amorphous SiO2 with 4.1 OH/nm², reaction O-H* + Ru(EtCp)(dmpd) → O-Ru(EtCp)* + Hdmpd (Ru(EtCp)(dmpd) = (2,4-dimethylpentadienyl)(ethylcyclopentadienyl)ruthenium) at a full inhibitor layer of trimethoxy(propyl)silane (bound by Si(nPr)(OMe)3 + H* → SiC5H13O2* + CH4O; 2.8 per nm²), 1.45 nm² cell, gas at 10 Pa / transition-state theory on HSE06-D3(BJ)//r²SCAN+rVV10 (remark: not checked against measurements; from a constrained structure, not a true saddle; one patch of a glass that a learned potential made; the slab has a lower form; with estimated vibrations) / Arrhenius activation energy of the reaction from the adsorbed state (250 °C) 4.32 eV / log10 of the rate constant of the reaction from the adsorbed state in s⁻¹ (250 °C) -28.3 / log10 of the reaction probability per collision (250 °C) -41.8
bare W(110) surface, reaction AlMe2(OiPr) → AlC4H10O* + CH3* (AlMe2(OiPr) = isopropoxodimethylaluminium) at a full inhibitor layer of butanethiol (bound by BuSH → C4H9* + S* + ½ H2; 2.7 per nm²), 1.48 nm² cell, gas at 10 Pa / transition-state theory on optB88-vdW//r²SCAN+rVV10 (remark: not checked against measurements; from a constrained structure, not a true saddle; the inhibitors move aside, over an unknown barrier; the top may be a constrained point on the way into the layer; with estimated vibrations) / Arrhenius activation energy of the reaction from the adsorbed state (250 °C) 0.56 eV / log10 of the rate constant of the reaction from the adsorbed state in s⁻¹ (250 °C) 8.1 / log10 of the reverse rate constant in s⁻¹ (250 °C) 0.8 / log10 of the forward rate per site in s⁻¹, ignoring the reverse reaction (250 °C) 0.2
amorphous Si3N4, surface groups: 4.3 NH2/nm² + 4.3 NH/nm², reaction N-H* + MoCl5 → N-MoCl4* + HCl at a full inhibitor layer of benzotriazole (bound by benzotriazole + NH2* → C6H4N3* + NH3; 3.4 per nm²), less one molecule per cell,, 1.16 nm² cell, gas at 10 Pa / transition-state theory on optB88-vdW//r²SCAN+rVV10 (remark: not checked against measurements; from a constrained structure, not a true saddle; its edge-sharing tetrahedra may be unusually reactive; one patch of a glass that a learned potential made; the products lie above the transition state; the slab has a lower form; with estimated vibrations) / Arrhenius activation energy of the reaction from the adsorbed state (400 °C) 0.54 eV / log10 of the rate constant of the reaction from the adsorbed state in s⁻¹ (400 °C) 9.2 / log10 of the reaction probability per collision (400 °C) -0.2
bare Ru(0001) surface, reaction Ru(EtCp)2 → C14H17Ru* + H* (by C-H scission; Ru(EtCp)2 = bis(ethylcyclopentadienyl)ruthenium) at a full inhibitor layer of hexanethiol (bound by HexSH → C6H13S* + ½ H2; 5.7 per nm²), less one molecule per cell,, 1.57 nm² cell, gas at 10 Pa / transition-state theory on r²SCAN+rVV10 (remark: not checked against measurements; with estimated vibrations) / Arrhenius activation energy of the reaction from the adsorbed state (250 °C) 1.15 eV / log10 of the prefactor of the reaction from the adsorbed state in s⁻¹ (250 °C) 12.8 / log10 of the rate constant of the reaction from the adsorbed state in s⁻¹ (250 °C) 1.8 / log10 of the reverse rate constant in s⁻¹ (250 °C) 6.5 / log10 of the reaction probability per collision (250 °C) -12.1